amorphous Ga-Zn-O with Ga:Zn = 1:1, H atom (neighbours Ga at 1.67 Å (which has 3 O), Ga at 1.79 Å (3 O); nearest O at 2.68 and 2.70 Å) at an O vacancy holding one H (charge 0; as H on metal; the missing O was bonded to 2 Ga and 1 Zn; nearest metals Ga at 1.9 Å, Ga at 2.0 Å, Zn at 3.4 Å, Ga at 3.7 Å and Ga at 3.7 Å) by HSE06 on r2SCAN geometries (remark: not checked against measurements; a learned potential made the glass; this form is never the stable one in HSE06) => isotropic ¹H hyperfine coupling 3.4 MHz, principal ¹H hyperfine value (smallest in size) 2.1 MHz, principal ¹H hyperfine value (middle in size) 2.1 MHz, principal ¹H hyperfine value (largest in size) 6.0 MHz